Simulation summary

Calculations on Zn3AgCa2 (space group Cm) with r²SCAN yield a states at the Fermi level of 0.55 per eV per atom.
With r2SCAN + spin-orbit coupling, we obtain for Cs3KCdCl6 (space group R-3c) a r2SCAN gap with the coupling of 4.87 eV.
Calculations on C16H11NOS2 (space group P-1) with r2SCAN+rVV10 yield a volume of 10.5 Å³/atom.
With r²SCAN, we obtain for Tl3LiTe2S6 (space group C2/m) a formation energy of -0.36 eV/atom.
Calculations on TeO3 (space group C2/m) with r2SCAN+rVV10 yield a bulk over shear modulus of 1.98, a longitudinal sound speed of 4.35 km/s, a transverse sound speed of 2.39 km/s, a mean sound speed of 2.66 km/s, a Debye temperature of 333 K and a minimum lattice thermal conductivity of 0.89 W/(m K).
With r2SCAN+rVV10, we obtain for AuHF6 (space group C2) a distance to the next valence band of 0.08 eV.
With r²SCAN, we obtain for Pd3Sc2Ge2 (space group C2/m) a states at the Fermi level of 0.38 per eV per atom.
Calculations on Y15LaO24 (space group C2) with HSE yield a theoretical band gap of 5.52 eV.
With r²SCAN, we obtain for Hf4AlSi4 (space group C2/m) a nearest neighbours (Si–Si) of 2.39 Å, a nearest neighbours (Al–Si) of 2.49 Å and a nearest neighbours (Hf–Si) of 2.66 Å.
Calculations on La5AgSn3 (space group P63/mcm) with r²SCAN yield a mean Bader basin volume (La) of 26.2 Å³, a mean Bader basin volume (Ag) of 28.4 Å³ and a mean Bader basin volume (Sn) of 42.4 Å³.
With r²SCAN, we obtain for Pd2IrSc4 (space group R-3m) an interband ε2 (3 eV) of 7.7 and an interband ε2 (5 eV) of 10.
Calculations on NiFeP6 (space group C2/m) with r²SCAN yield an elastic constant (C46) of 0.1 GPa.